Calculated properties

Task: estimate the HSE06 result for Ru on Hf's site in a stack of amorphous HfO2 between Ru(0001) electrodes (in the a-HfO$_{2}$ dielectric, 8.5 Å from the terminating plane of the electrode at interface 1, first shell of 7 O, density per area 10.5×10¹³ cm⁻²) (remark: one site in one model; includes a false magnetism of the electrode).
Answer: charge state at the electrode's Fermi level -1 e, number of Bader electrons that the electrode gains from the defect -0.39, length of the Ru atom's shortest bond, to O 1.990 Å and Bader charge of the Ru atom 1.55 e